DFT results

The Mg–vacancy complex (Mg<sub>Hf</sub>–V<sub>O</sub>) in monoclinic HZO [Pc] (an ordered alloy) was studied in DFT-HSE06 (remark: the host may rearrange around Mg_Hf(0)), where its association energy (energy cost of separating the pair) for neutral defects equals 6.98 eV.
The S–S complex (S<sub>P</sub>–S<sub>P</sub>) in zinc-blende gallium(III) phosphide was studied in DFT-HSE06 (remark: the host may rearrange around S_P–S_P(0)), where its association energy (energy cost of separating the pair) for (S<sub>P</sub>–S<sub>P</sub>) (q = 0) from S<sub>P</sub> (q = +1) + S<sub>P</sub> (q = +1) + 2 e⁻ equals 0.86 eV.